Calculated properties

Mg₂CaSe₃ (space group Immm)
functional: r2SCAN
remark: doubtful
mean electron mass: 0.45 m_e

Zn₃HgSe₃Te (space group R3m)
functional: HSE06
mean electron mass: 0.09 m_e

Al₃ScInN₅ (space group R3m)
functional: PBEsol
mean electron mass: 0.29 m_e

Na₃KRb₂F₆ (space group C2)
functional: r2SCAN
mean electron mass: 0.55 m_e